Computed values

r²SCAN + spin-orbit coupling run on orthorhombic dicalcium silicide (remark: The undoped crystal's own electrons and holes change the coefficient by 10 μV/K or more up to 10¹⁸ per cm³ at 600 K and up to 10¹⁹ at 900 K, and the second set's often at heavier doping and lower temperature too. Those values, of which some even have their sign reversed, hang on the gap, and on giving electrons and holes the same relaxation time. r2SCAN usually makes a gap too narrow. HSE06 gives these bands a gap of 0.71 eV) finished: intrinsic conductivity normalised by the relaxation time τ at 300 K = 5.2e-05 ×10¹⁸ per Ω m s, intrinsic conductivity normalised by the relaxation time τ at 600 K = 0.025 ×10¹⁸ per Ω m s, intrinsic conductivity normalised by the relaxation time τ at 900 K = 0.27 ×10¹⁸ per Ω m s
r²SCAN + spin-orbit coupling run on Al2SnS4 [Cccm], free carriers (electrons) finished: thermoelectric power at 900 K and a carrier density of 1e+18 cm⁻³ = -680 μV K⁻¹, thermoelectric power at 900 K and a carrier density of 1e+19 cm⁻³ = -482 μV K⁻¹, thermoelectric power at 900 K and a carrier density of 1e+20 cm⁻³ = -291 μV K⁻¹, thermoelectric power at 900 K and a carrier density of 1e+21 cm⁻³ = -140 μV K⁻¹